DFT results

We ran scalar-relativistic r²SCAN on an isolated pair of neutral Ta atoms (lowest electronic state found, relative to the separate atoms) (remark: not checked against measurements) and found that its pair interaction energy at an interatomic distance of 0.9 Å is 433.6 eV and its pair interaction energy at an interatomic distance of 1 Å is 254.4 eV.
We ran scalar-relativistic CCSD(T) on a pair of neutral Mg and Mo atoms in vacuum (state: lowest found, energy reference: free atoms) (remark: not checked against measurements) and found that its pair interaction energy at an interatomic distance of 0.6 Å is 557.6 eV, its pair interaction energy at an interatomic distance of 0.7 Å is 333.9 eV, its pair interaction energy at an interatomic distance of 0.9 Å is 144.1 eV, its pair interaction energy at an interatomic distance of 1 Å is 97.31 eV, its pair interaction energy at an interatomic distance of 1.1 Å is 65.82 eV and its pair interaction energy at an interatomic distance of 1.2 Å is 43.64 eV.
We ran scalar-relativistic MP2 on a pair of neutral H and Li atoms in vacuum (state: lowest found, energy reference: free atoms) (remark: not checked against measurements) and found that its pair interaction energy at an interatomic distance of 0.5 Å is 18.89 eV, its pair interaction energy at an interatomic distance of 0.6 Å is 12.04 eV, its pair interaction energy at an interatomic distance of 0.7 Å is 7.353 eV, its pair interaction energy at an interatomic distance of 0.8 Å is 4.099 eV, its pair interaction energy at an interatomic distance of 0.9 Å is 1.846 eV and its pair interaction energy at an interatomic distance of 1 Å is 0.299 eV.
When an isolated pair of neutral S and Cu atoms (lowest electronic state found, relative to the separate atoms) is calculated with scalar-relativistic PBE0 (remark: not checked against measurements), the pair interaction energy at an interatomic distance of 0.5 Å is 890.7 eV, the pair interaction energy at an interatomic distance of 0.6 Å is 504.8 eV, the pair interaction energy at an interatomic distance of 0.7 Å is 277.8 eV, the pair interaction energy at an interatomic distance of 0.8 Å is 157.1 eV, the pair interaction energy at an interatomic distance of 0.9 Å is 92.90 eV and the pair interaction energy at an interatomic distance of 1 Å is 57.02 eV.
When a pair of neutral Sc and Pt atoms in vacuum (state: lowest found, energy reference: free atoms) is calculated with scalar-relativistic ωB97M-V (remark: not checked against measurements; lacks spin-orbit coupling, which matters here), the pair interaction energy at an interatomic distance of 1.6 Å is 3.590 eV, the pair interaction energy at an interatomic distance of 1.8 Å is -1.727 eV and the pair interaction energy at an interatomic distance of 2 Å is -3.508 eV.
We ran scalar-relativistic Hartree-Fock on a pair of neutral Be and V atoms in vacuum (state: lowest found, energy reference: free atoms) (remark: not checked against measurements) and found that its pair interaction energy at an interatomic distance of 0.07 Å is 11614.4 eV, its pair interaction energy at an interatomic distance of 0.1 Å is 6857.6 eV, its pair interaction energy at an interatomic distance of 0.125 Å is 4828.7 eV, its pair interaction energy at an interatomic distance of 0.15 Å is 3575.6 eV, its pair interaction energy at an interatomic distance of 0.2 Å is 2134.1 eV and its pair interaction energy at an interatomic distance of 0.25 Å is 1350.4 eV.
When a pair of neutral Li and Y atoms in vacuum (state: lowest found, energy reference: free atoms) is calculated with scalar-relativistic MP2 (remark: not checked against measurements), the pair interaction energy at an interatomic distance of 0.8 Å is 73.38 eV, the pair interaction energy at an interatomic distance of 0.9 Å is 49.34 eV, the pair interaction energy at an interatomic distance of 1 Å is 33.32 eV, the pair interaction energy at an interatomic distance of 1.1 Å is 22.52 eV, the pair interaction energy at an interatomic distance of 1.2 Å is 15.30 eV and the pair interaction energy at an interatomic distance of 1.8 Å is 2.226 eV.
When a pair of neutral Ar and Hf atoms in vacuum (state: lowest found, energy reference: free atoms) is calculated with scalar-relativistic ωB97M-V (remark: not checked against measurements), the pair interaction energy at an interatomic distance of 0.7 Å is 565.6 eV, the pair interaction energy at an interatomic distance of 0.8 Å is 348.2 eV and the pair interaction energy at an interatomic distance of 0.9 Å is 218.6 eV.